Computed values

Formula	System	Functional	Remark	Result
aqueous-phase oxidation of Si(SiH3)2F-SiH3 (a model cluster for silicon) by ClO⁻ at the Si-Si bond	microsolvated by 3 additional H2O, etchant at 1 M, multistep oxidative route, not the lowest identified	LC-ωPBE-D3(BJ)/SMD//B3LYP-D4	this method missed its lab check; rough, as a constrained structure stands in for a saddle; only the oxidant's O transfer was searched, and its Cl transfer may be much faster	Gibbs free energy barrier at 25 °C (largest rise from the reactants or any preceding minimum) 56.3 kJ/mol
NH3-assisted hydrolysis of the Si–N bond in the SiCN cluster model Si(CH2SiH3)(OH)2-NHSiH3 in aqueous solution	associative pathway, 3 additional explicit waters, etchant concentration 1 mol/L	ωB97M-V/C-PCM//B3LYP-D4	this method missed its lab check; ωB97M-V's Si-N barriers are far below those from measured etch rates	Gibbs free energy barrier at 25 °C (largest rise from the reactants or any preceding minimum) 78.1 kJ/mol; log10 of the reaction rate per bond in 1/s from the Eyring equation at 25 °C with 1 M etchant -0.9
Si-H bond cleavage in SiH(SiH3)2-H (Si cluster model) by aqueous HF	associative pathway, 6 additional explicit waters, etchant concentration 1 mol/L	ωB97M-V/SMD//B3LYP-D4	this method missed its lab check	Gibbs free energy barrier at 25 °C (largest rise from the reactants or any preceding minimum) 83.9 kJ/mol; log10 of the reaction rate per bond in 1/s from the Eyring equation at 25 °C with 1 M etchant -1.9; log_10 of the per-bond second-order Eyring rate constant (M⁻¹ s⁻¹) at 25 °C in the dilute limit -1.9
aqueous Ti-O scission with the HF/H3O⁺ pair as the etchant (Ti(OH)F2-OTi(OH)3 cluster for TiO2)	with 3 extra waters treated explicitly, 1 mol L⁻¹ preassembled etchant, metal first coordinates the incoming group	PBE0-D3(BJ)/SMD//B3LYP-D4	this method missed its lab check; the metal has fewer neighbors than in many solids, so may react far more easily than its film; the metal may hold too few waters; ωB97M-V's barriers on metals are below measured ones; forms with a further bridge, which can be much lower, were left out	Gibbs free energy barrier at 25 °C (largest rise from the reactants or any preceding minimum) 53.6 kJ/mol; per-bond log10 TST rate (rate in s⁻¹) for 1 M preassociated etchant at T = 25 °C 3.4
aqueous cleavage of the Si-O bond of Si(OH)2-O in the ring Si(OH)2O(SiH2O)3 (a cluster model of SiO2) by HF2⁻ with NH4⁺	reactants plus 3 explicit H2O, preformed etchant complex conc. 1 M, associative mechanism	PBE0-D3(BJ)/SMD//B3LYP-D4	this method missed its lab check	Gibbs free energy barrier at 25 °C (largest rise from the reactants or any preceding minimum) 48.8 kJ/mol; per-bond log10 TST rate (rate in s⁻¹) for 1 M preassociated etchant at T = 25 °C 4.2
reaction of H3PO4 with Zr(OH)3–OZr(OH)3 (model compound for ZrO2) that cleaves the Zr–O linkage in aqueous solution	microsolvated by 6 extra waters, 1 mol/L etchant, metal binds the entering ligand first	LC-ωPBE-D3(BJ)/SMD//B3LYP-D4	this method missed its lab check; the metal has fewer neighbors than in many solids, so may react far more easily than its film; the metal may hold too few waters; ωB97M-V's barriers on metals are below measured ones; forms with a further bridge, which can be much lower, were left out	overall free-energy barrier ΔG‡ (25 °C, largest climb from the reactants or any earlier minimum, even an off-pathway one) 56.2 kJ/mol; log10 of the reaction rate per bond in 1/s from the Eyring equation at 25 °C with 1 M etchant 3.0
Zr(OH)3–OZr(OH)3 + H3O⁺(aq) (Zr–O acid hydrolysis, ZrO2 cluster model)	1 M etchant, +4 explicit H2O, hydrolytic cleavage	LC-ωPBE-D3(BJ)/SMD//B3LYP-D4	this method missed its lab check; the metal has fewer neighbors than in many solids, so may react far more easily than its film; the metal may hold too few waters; ωB97M-V's barriers on metals are below measured ones; forms with a further bridge, which can be much lower, were left out	Gibbs free energy barrier at 25 °C (largest rise from the reactants or any preceding minimum) 53.3 kJ/mol; log10 of the reaction rate per bond in 1/s from the Eyring equation at 25 °C with 1 M etchant 3.4
NH4⁺-assisted Si–Ge cleavage by aqueous HF2⁻ in the SiH3-GeH3 model of SiGe	3 extra explicit H2O, [preassociated etchant] = 1 M, associative alternative to the lowest-energy path found	ωB97M-V/SMD//B3LYP-D4	this method missed its lab check; ωB97M-V's barriers for Ge and SiGe are far above those from measured etch rates	Gibbs free energy barrier at 25 °C (largest rise from the reactants or any preceding minimum) 86.3 kJ/mol